1. β-Si₃N₄(10-10), initially bare, with 2 N replaced by 3 O at 3.0 per nm², recoil ejection of SiO from the surface, Si at z_top − 1.04 Å (z_top = highest atom), SiO kicked as one unit along the outward normal with its shared ligands, bonded to the surface via 1 Si-N, 2 Si-O and 1 O-Si, A = 1.32 nm², T = 0 K, 20.83 eV recoil, single trajectory: r²SCAN molecular dynamics rise of the SiO (at 83.52 fs) 3.53 Å, rise of the SiO (at 108.26 fs) 4.01 Å